According to RPBE//rev-vdW-DF2, conversion of one Ru(PF₃)₅(g) with 15 CH₃CH(CH₃)OH(g) to Ru(s), releasing 15 CH₃C(CH₃)O(g), 5 PH₃(g) and 15 HF(g) (remark: this method missed its lab check, putting depositions too far uphill) has a ΔE_elec of reaction of 15.50 eV, a reaction free energy ΔG(T = 200 °C, pi = 1 bar for each gas) of -2.08 eV, a reaction free energy ΔG(T = 300 °C, pi = 1 bar for each gas) of -5.16 eV and a reaction free energy ΔG(T = 400 °C, pi = 1 bar for each gas) of -8.26 eV.
According to r2SCAN-D4/SMD//B3LYP-D4 with no outer waters and a literature proton hydration energy, the aqueous equilibrium [Bi(NH3)(H2O)7]³⁺ ⇌ [Bi(NH3)(OH)(H2O)5]²⁺ + H2O + H⁺ (remark: the same calculation in ωB97M-V/SMD missed its lab check; the method's mean absolute error on like measurements is 4.0 log units) has a −log Ka at 25 °C of -0.8.